Simulation summary

* Al3P2As [I-4m2]: DFT (PBE) E_form -0.6 eV atom⁻¹
* HfZrSSe3 [P3m1], (0001) in-plane biaxial strain of +1.5%: PBE+D3(BJ) (remark: without LO-TO splitting) top zone-centre optical mode 303 1/cm
* In2AlAsSb2 [Imm2], (100) in-plane biaxial strain of +2.4%: DFT (r2SCAN) cell volume per atom 32 A^3/atom
* SiGe [Ama2], +4.5% shear strain between [001] and [010]: MACE-MPA-0 (machine-learned potential) strain energy per atom 7.946 meV atom⁻¹, τ_shear 2.595 GPa